An O atom (neighbours In at 2.03 Å (which has 5 O), In at 2.09 Å (6 O), In at 2.16 Å (4 O); 3.35 Å from the defect) at an O vacancy (charge 0; the missing O was bonded to 3 In and 1 Ga; nearest metals In at 1.7 Å, Ga at 1.8 Å, In at 2.4 Å, In at 2.6 Å and Zn at 3.3 Å) in amorphous InGaZnO4 of low density (5.53 g/cm³) was studied in LAK with a full core hole on r2SCAN geometries (remark: such values missed their lab check; a learned potential made the glass), where its shift of the onset of the O K-edge absorption (relative to the same atom without the defect) equals -0.22 eV and its shift of the centroid of the O K-edge absorption (relative to the same atom without the defect) equals 0.14 eV.